Crystal & System & Functional & Remark & Result \\
\hline
thermal ALD of NiSi on Ni/Si-terminated NiSi(111) from Ni(dmap)2, then SiH4, then H2 & doses: 10 Pa for 2 s then 100 Pa for 10 s then 100 Pa for 10 s, with 5 s purges, dmap: 1-dimethylamino-2-propoxide & a mean-field microkinetic model on RPBE//rev-vdW-DF2 (worse than guessing on published processes) & this model missed its lab check; the precursor already loosens a ligand as it lands; the model has no sink for the precursor's carbon, so any that stays limits growth; saturation is unsure, as dense layers rebuild the surface; self-limited growth, off the film's composition, with solid SiO2 favoured & net growth per cycle of nickel at a deposition temperature of 400 °C 0.16 atoms/nm²; net growth per cycle of silicon at a deposition temperature of 400 °C 0.31 atoms/nm² \\
thermal ALD of NiSi2 on Si-terminated NiSi2(111) from Ni(dmap)2, then SiH2I2 & doses: 10 Pa for 2 s then 100 Pa for 10 s, with 5 s purges, dmap: 1-dimethylamino-2-propoxide & a mean-field microkinetic model on r²SCAN+rVV10//rev-vdW-DF2 (worse than guessing on published processes) & this model missed its lab check; growth from the precursor alone may be false; the model has no sink for the precursor's carbon, so any that stays limits growth; saturation is unsure, as dense layers rebuild the surface; no growth of NiSi2, with solid SiO2 favoured; that may be false, as this functional puts deposition too far uphill; not yet steady & net growth per cycle of nickel at a deposition temperature of 200 °C 0.00 atoms/nm²; net growth per cycle of silicon at a deposition temperature of 200 °C 0.019 atoms/nm²; net growth per cycle of nickel at a deposition temperature of 300 °C 0.00 atoms/nm²; net growth per cycle of silicon at a deposition temperature of 300 °C 0.060 atoms/nm² \\